Simulation summary

When the (113) surface of Zr2IrGa8 (P4/mmm) is calculated with RPBE, the RPBE molecular adsorption energy of N2 is -0.35 eV. We ran G0W0 with spin-orbit coupling on Hf7ZrO16 (P-1) and found that its calculated band gap is 6.0 eV. We ran DD-r2SCANH with spin-orbit coupling on Ca3Zr2O7 (Cmcm) and found that its smallest vertical gap relative to the band gap E_g, both from DD-r2SCANH is 0.00 eV. When Na2Co(CO3)2(0001) (R-3, No. 148) is calculated with HSE06, as a correction to r2SCAN+rVV10, the ionization potential from the HSE06 hybrid functional is 4.99 eV and the EA (HSE06, most stable surface) is 0.29 eV. When Ca3Co2V3O12 (C2/c) is calculated with r2SCAN+U, the shear modulus is 55 GPa and the Young's modulus of elasticity is 144 GPa. We ran DFT (r2SCAN) on T′-La2CuO4(105) (I4/mmm, No. 139) and found that its E_surf is 1.0 J m-2. We ran DFT (r2SCAN) on Zn3Mo2O9(101) (P21/m, No. 11) and found that its ionization potential is 6.9 eV. We ran r2SCAN+U+rVV10 on K3Mo2Cl9(11-20) (P63/m, No. 176) and found that its E_surf is 0.2 J m-2. We ran r2SCAN+rVV10 on Ca2Cu3O5 (Cmmm, No. 65) and found that its formation energy per atom is -1.8 eV/atom. We ran DFT (r2SCAN) on Sc5Se7 (C2/m, No. 12) and found that its formation energy per atom is -1.9 eV/atom. We ran r2SCAN+rVV10 on Sr2SBr2 (P-3m1, No. 164) and found that its cell volume per atom is 32 Å^3/atom. When zinc-blende InP (F-43m) is calculated with HSE06+D3, the formation energy per atom is -0.3 eV/atom. As measured, it has a formation enthalpy of -88.7 kJ/mol, or -0.46 eV/atom (298 K).